Computed values

DFT (r2SCAN) gives rhombohedral Pd3Te2Se6 in R-3 a density of states at the Fermi level of 0.58 per eV per atom.